DFT results

- IrPt2Pd (P4/mmm, tetragonal): HSE06 N(E) within ~0.2 eV of E_F 1.062 states/eV per atom, average band velocity magnitude at E_F 3.997 10⁵ m/s, Voigt–Reuss–Hill shear modulus 82.35 GPa, VRH-averaged elastic modulus E 223.8 GPa, C11 352.2 GPa, C12 204.6 GPa
- Pd2AgB (R3m, rhombohedral): r2SCAN+SOC N(E) within ~0.2 eV of E_F 0.227 states/eV per atom, average band velocity magnitude at E_F 7.980 10⁵ m/s
- Co3Ni (Pm-3m, cubic), under 3 GPa: HISS N(E) within ~0.2 eV of E_F 0.358 states/eV per atom, spin polarization ratio near the Fermi energy -41.36 %, maximum local spin moment 2.204 μB
- SrAg5Cd (I-4m2, tetragonal): MS-B86bl N(E) within ~0.2 eV of E_F 0.395 states/eV per atom
- Cu2Sn2As3Sb (C2, monoclinic): BEEF-vdW N(E) within ~0.2 eV of E_F 0.502 states/eV per atom
- MgCo4Te2Se3 (P1, triclinic): PBEsol+SOC N(E) within ~0.2 eV of E_F 0.820 states/eV per atom, maximum local spin moment 0.509 μB, maximum on-site orbital magnetic moment (absolute value) 0.035 μB
- ScRhPdCd (F-43m, cubic): r2SCAN+rVV10 N(E) within ~0.2 eV of E_F 0.520 states/eV per atom, average band velocity magnitude at E_F 4.043 10⁵ m/s
- Zr2NbVN4 (P3m1, trigonal): vdW-DF (remark: doubtful: the average over energy may be far from the value at the Fermi level itself, and can even change the other way) N(E) within ~0.2 eV of E_F 0.421 states/eV per atom
- Ta6Te3S (Amm2), -1% uniaxial strain along [010]: HISS+SOC N(E) within ~0.2 eV of E_F 0.420 states/eV per atom
- YCuGe (P63mc, hexagonal), in the YAuGe lattice: r2SCAN N(E) within ~0.2 eV of E_F 0.145 states/eV per atom
- SrLaZn2Sb2 (P-3m1): OFR2 N(E) within ~0.2 eV of E_F 0.517 states/eV per atom
- Sc4SiGeS2 (I-4m2): HSEsol N(E) within ~0.2 eV of E_F 0.133 states/eV per atom
- Mg6CuZn (I4/mmm): HSE06 N(E) within ~0.2 eV of E_F 0.281 states/eV per atom
- La2PdCuAl4 (Amm2, orthorhombic): r2SCAN+SOC N(E) within ~0.2 eV of E_F 0.389 states/eV per atom
- TaNbTi2C2 (P3m1, trigonal): r2SCAN N(E) within ~0.2 eV of E_F 0.926 states/eV per atom, direction-averaged Drude plasma frequency 4.077 eV, intraband plasma frequency ω_p (E ∥ ab) 4.034 eV, ω_p ∥ c 4.162 eV, direction-averaged ρλ 9.015 10⁻¹⁶ Ω m², in-plane ρλ product 9.133 10⁻¹⁶ Ω m²
- HfZr3O (Pm-3m, cubic): BEEF-vdW N(E) within ~0.2 eV of E_F 0.785 states/eV per atom
- NiMoO3 (R-3, rhombohedral), under biaxial strain of +2% in the (0001) plane, other dimensions fixed: r2SCAN+rVV10 N(E) within ~0.2 eV of E_F 0.347 states/eV per atom, spin polarization ratio near the Fermi energy 63.48 %, maximum local spin moment 1.511 μB, energy difference ΔE with respect to the unstrained lattice 11.44 meV atom⁻¹, half-trace of the in-plane stress tensor (compression negative) 8.476 GPa
- AlNbMo4 (P-3m1, trigonal): r2SCAN+rVV10 N(E) within ~0.2 eV of E_F 0.763 states/eV per atom
- CoPdAs (F-43m, cubic): LDA (VWN) N(E) within ~0.2 eV of E_F 0.841 states/eV per atom, average band velocity magnitude at E_F 3.038 10⁵ m/s
- HfAlSi (P-62m, hexagonal): SG4 N(E) within ~0.2 eV of E_F 0.617 states/eV per atom
- ScLaNi4 (F-43m, cubic): r2SCAN N(E) within ~0.2 eV of E_F 0.482 states/eV per atom, direction-averaged Drude plasma frequency 2.570 eV, direction-averaged ρλ 26.44 10⁻¹⁶ Ω m²
- Fe2CoGe (P4/mmm, tetragonal): HISS N(E) within ~0.2 eV of E_F 0.281 states/eV per atom, spin polarization ratio near the Fermi energy -19.97 %, maximum local spin moment 3.272 μB
- LaCu3 (R-3m, rhombohedral): GAM N(E) within ~0.2 eV of E_F 0.778 states/eV per atom, average band velocity magnitude at E_F 3.523 10⁵ m/s
- Ca2Cu2AsSb (P-6m2), -2.4% biaxial strain in the (10-10) plane: r2SCAN N(E) within ~0.2 eV of E_F 0.112 states/eV per atom, energy difference ΔE with respect to the unstrained lattice 10.30 meV atom⁻¹, half-trace of the in-plane stress tensor (compression negative) -3.309 GPa
- ScTiRh (P-62m, hexagonal): r2SCAN N(E) within ~0.2 eV of E_F 1.150 states/eV per atom
- Mg3Cu2Sn (P4/mmm): r2SCAN+SOC N(E) within ~0.2 eV of E_F 0.296 states/eV per atom
- GaGeBi (R-3m, rhombohedral): r2SCAN+SOC N(E) within ~0.2 eV of E_F 0.141 states/eV per atom
- IrTiCu6 (P4/mmm): MS-B86bl N(E) within ~0.2 eV of E_F 0.863 states/eV per atom
- Hf3CN2 (Immm), on the lattice of Ti3CN2: PBEsol N(E) within ~0.2 eV of E_F 0.219 states/eV per atom, direction-averaged Drude plasma frequency 8.337 eV, direction-averaged ρλ 7.719 10⁻¹⁶ Ω m²
- Hf2NbC2N (I4mm, tetragonal): LDA N(E) within ~0.2 eV of E_F 0.287 states/eV per atom
- CoCuAl2 (Pmc21): optPBE-vdW N(E) within ~0.2 eV of E_F 0.445 states/eV per atom
- LaRhGe (P4/nmm, tetragonal): PBEsol N(E) within ~0.2 eV of E_F 0.930 states/eV per atom, Voigt–Reuss–Hill shear modulus 36.21 GPa, VRH-averaged elastic modulus E 93.28 GPa, C11 140.7 GPa, C12 64.64 GPa, C13 48.88 GPa